Computed values

Calculations on rhombohedral bismuth with HSE06 + SOC yield a S (undoped, τ ∝ 1/DOS, 300 K) of -68 μV K⁻¹, a S (undoped, τ ∝ 1/DOS, 600 K) of -61 μV K⁻¹ and a S (undoped, τ ∝ 1/DOS, 900 K) of -47 μV K⁻¹.
Calculations on molybdenum(VI) oxide (Pc) with r²SCAN+rVV10 and r²SCAN yield a strongest IR peak position of 645 cm-1, an IR intensity of the most intense mode of 1355 km/mol, an infrared intensity sum of 7402 km/mol and a highest polar longitudinal optical phonon frequency of 1022 cm-1.
With DFT-r2SCAN, we obtain for BaSr2O3 (Immm) an εs of 28.
Calculations on NaHoS2 (R-3m) (at 300 K) with DFT-r2SCAN yield a κ_lat (a axis) of 5.4 W/m-K, a κL,b of 5.4 W/m-K and a κ_lat (c axis) of 2.2 W/m-K.